Formula & Space group & System & experiment & Theory & Result \\
\hline
2H-aluminum nitride & - & biaxial ε$_{∥}$ = -3.6%, (10$\bar{1}$0) plane & unstrained AlN (wurtzite, P63mc): band gap 6.2 eV (298 K) & r²SCAN & computed direct band gap 5.162 eV \\
TiV & Imma & - & - & PET-OMat-S (machine-learned potential) & lowest optical phonon frequency at Γ (imaginary shown as negative) 97.52 cm^-1 \\